First-principles data

Task: estimate the r2SCAN result for La₂Ni (Cmcm).
Answer: nearest neighbours (La–Ni) 2.78 Å

Q: What does r2SCAN give for Cu5Te6 (C2/m)?
A: The nearest neighbours (Cu–Te) is 2.58 Å.

Q: What does r2SCAN give for Cr₄Ni₅Rh₄ (I4/m)?
A: The nearest neighbours (Ni–Ni) is 2.48 Å and the nearest neighbours (Cr–Rh) is 2.52 Å.

Task: estimate the r2SCAN+rVV10 result for LiSrBiCl6 (P-31c).
Answer: nearest neighbours (Li–Cl) 2.66 Å, nearest neighbours (Bi–Cl) 2.72 Å and nearest neighbours (Sr–Cl) 2.88 Å

Q: What does r2SCAN give for ZrFeRuSn (F4̄3m)?
A: The nearest neighbours (Fe–Sn) is 2.78 Å and the nearest neighbours (Zr–Ru) is 2.78 Å.

Task: estimate the r2SCAN result for Co₆Zn₅Ge (P2/m).
Answer: nearest neighbours (Co–Ge) 2.52 Å and nearest neighbours (Co–Zn) 2.53 Å

Q: What does r2SCAN+rVV10 give for BaIn2Se4 (Cccm)?
A: The nearest neighbours (In–Se) is 2.57 Å and the nearest neighbours (Ba–Se) is 3.36 Å.

Q: What does r2SCAN+rVV10 give for NaNdTe₂ (R3̄m)?
A: The nearest neighbours (Nd–Te) is 3.17 Å and the nearest neighbours (Na–Te) is 3.23 Å.

Q: What does r2SCAN give for Tb2Ge2O7 (P41212)?
A: The nearest neighbours (Ge–O) is 1.74 Å and the nearest neighbours (Tb–O) is 2.23 Å.

Task: estimate the r2SCAN+rVV10 result for In₃Te₃I (Pnma).
Answer: nearest neighbours (In–I) 2.73 Å, nearest neighbours (In–In) 2.79 Å and nearest neighbours (In–Te) 2.81 Å

Q: What does r2SCAN give for PdCu6Ge2 (Immm)?
A: The nearest neighbours (Cu–Cu) is 2.40 Å, the nearest neighbours (Cu–Ge) is 2.42 Å and the nearest neighbours (Pd–Cu) is 2.58 Å.

Task: estimate the r2SCAN result for Sc₂Pd₂Al (Immm).
Answer: nearest neighbours (Pd–Al) 2.57 Å and nearest neighbours (Sc–Pd) 2.74 Å

Q: What does r2SCAN+rVV10 give for C₁₈H₁₆N₂O₂S₂ (P1̄)?
A: The nearest neighbours (C–H) is 1.08 Å, the nearest neighbours (C–N) is 1.28 Å, the nearest neighbours (C–O) is 1.36 Å, the nearest neighbours (C–C) is 1.38 Å and the nearest neighbours (C–S) is 1.78 Å.

Q: What does r2SCAN give for Na₃Sc₂IrO₆ (C2/m)?
A: The nearest neighbours (Sc–O) is 2.12 Å, the nearest neighbours (Ir–O) is 2.13 Å and the nearest neighbours (Na–O) is 2.36 Å.

Q: What does r2SCAN give for PdCuGe (C2/m)?
A: The nearest neighbours (Cu–Cu) is 2.50 Å and the nearest neighbours (Pd–Ge) is 2.50 Å.

Task: estimate the r2SCAN result for RbLu₂CuSe₃S (Cmcm).
Answer: nearest neighbours (Cu–S) 2.32 Å, nearest neighbours (Cu–Se) 2.45 Å, nearest neighbours (Lu–S) 2.67 Å, nearest neighbours (Lu–Se) 2.76 Å and nearest neighbours (Rb–S) 3.21 Å

Q: What does r2SCAN+U give for HgNp(PO₄)₂ (C2/m)?
A: The nearest neighbours (P–O) is 1.53 Å, the nearest neighbours (Hg–O) is 2.01 Å and the nearest neighbours (Np–O) is 2.21 Å.

Q: What does r2SCAN+rVV10 give for Tl₂CdGeBr₆ (R3)?
A: The nearest neighbours (Cd–Br) is 2.73 Å, the nearest neighbours (Ge–Br) is 2.74 Å and the nearest neighbours (Tl–Br) is 3.29 Å.

Task: estimate the r2SCAN result for Ca₂Pd₆BAs (Pmmn).
Answer: nearest neighbours (Pd–B) 2.05 Å, nearest neighbours (Pd–As) 2.46 Å and nearest neighbours (Ca–Pd) 2.97 Å

Q: What does r2SCAN+rVV10 give for K₃ErCl₆ (P2₁/c)?
A: The nearest neighbours (Er–Cl) is 2.57 Å and the nearest neighbours (K–Cl) is 2.96 Å.

Q: What does r2SCAN give for YPt3Zn2 (P6/mmm)?
A: The nearest neighbours (Pt–Zn) is 2.54 Å and the nearest neighbours (Y–Zn) is 3.17 Å.

Q: What does r2SCAN+rVV10 give for PuSeBr (Pmmn)?
A: The nearest neighbours (Pu–Br) is 2.89 Å and the nearest neighbours (Pu–Se) is 2.91 Å.

Q: What does r2SCAN+rVV10 give for LaZrBi₃ (Pbcm)?
A: The nearest neighbours (Zr–Bi) is 2.95 Å, the nearest neighbours (Bi–Bi) is 3.27 Å and the nearest neighbours (La–Bi) is 3.40 Å.

Q: What does r2SCAN give for Sr₃Mg₂Zn₂ (Pbcm)?
A: The nearest neighbours (Mg–Zn) is 2.82 Å and the nearest neighbours (Sr–Zn) is 3.17 Å.

Task: estimate the r2SCAN+rVV10 result for C9H14AgN3O5 (P-1).
Answer: nearest neighbours (Ag–N) 2.14 Å

Task: estimate the r2SCAN+rVV10 result for Rb₂CuMgCl₅ (Cmc2₁).
Answer: nearest neighbours (Cu–Cl) 2.21 Å, nearest neighbours (Mg–Cl) 2.42 Å and nearest neighbours (Rb–Cl) 3.15 Å

Q: What does r2SCAN give for Cs3Li2PbF9 (P-3m1)?
A: The nearest neighbours (Li–F) is 1.88 Å, the nearest neighbours (Pb–F) is 2.08 Å and the nearest neighbours (Cs–F) is 3.10 Å.

Q: What does r2SCAN give for TaMnRuGa (F4̄3m)?
A: The nearest neighbours (Mn–Ga) is 2.67 Å, the nearest neighbours (Ta–Mn) is 2.67 Å and the nearest neighbours (Ta–Ru) is 2.67 Å.

Q: What does r2SCAN+rVV10 give for PmYCl3 (C2/m)?
A: The nearest neighbours (Y–Cl) is 2.74 Å and the nearest neighbours (Pm–Cl) is 2.76 Å.

Q: What does r2SCAN+rVV10 give for Ca2CdBiP (Cmc21)?
A: The nearest neighbours (Cd–P) is 2.64 Å, the nearest neighbours (Ca–P) is 2.83 Å and the nearest neighbours (Cd–Bi) is 2.98 Å.

Task: estimate the r2SCAN result for K₃AmSi₂O₇ (Cmcm).
Answer: nearest neighbours (Si–O) 1.62 Å, nearest neighbours (Am–O) 2.35 Å and nearest neighbours (K–O) 2.74 Å

Q: What does r2SCAN give for Ta₅Nb₄Fe (P4/mmm)?
A: The nearest neighbours (Ta–Fe) is 2.74 Å and the nearest neighbours (Ta–Nb) is 2.83 Å.